Calculated properties

* CoNi3Si8 [Pm-3m], +2.25% shear strain between [001] and [110]: GGA-PBE total energy per atom referenced to zero strain 2.064 meV per atom, tangential stress 2.205 GPa
* In₃AlO₆ [R3, rhombohedral], under biaxial strain of +0.5% in the (112̄0) plane: GGA-PBEsol total energy per atom referenced to zero strain 0.405 meV per atom, mean biaxial stress (tension positive) 1.376 GPa
* In2Ga2AlP5 [R3m], -3.6% biaxial strain in the (0001) plane, other dimensions held: PET-OMat-S (machine-learned potential) total energy per atom referenced to zero strain 33.42 meV per atom, mean biaxial stress (tension positive) -6.983 GPa
* Hg₂SSe [P4̄m2, tetragonal], under biaxial strain of -0.5% in the (001) plane: Stillinger-Weber (force field) total energy per atom referenced to zero strain 0.287 meV per atom, mean biaxial stress (tension positive) -0.349 GPa
* Pt₂AuAg [C2/m, monoclinic], [100]–[010] shear strain: +3.38%: EAM (force field) total energy per atom referenced to zero strain 1.963 meV per atom, tangential stress 1.189 GPa
* Hf₃ZrO₈ [Amm2, orthorhombic], under uniaxial strain of +1% in the [001] direction: GGA-PBE total energy per atom referenced to zero strain 0.738 meV per atom, applied uniaxial stress (σ > 0 for tension) 2.444 GPa
* HfTi3AlN3 [P-3m1], +2.4% uniaxial strain along [0001]: PET-OMat-S (machine-learned potential) total energy per atom referenced to zero strain 5.413 meV per atom, applied uniaxial stress (σ > 0 for tension) 6.120 GPa
* B2 MgAg [Pm3̄m, cubic], under uniaxial strain of -1.5% in the [110] direction: EAM (force field) total energy per atom referenced to zero strain -0.567 meV per atom, applied uniaxial stress (σ > 0 for tension) 0.735 GPa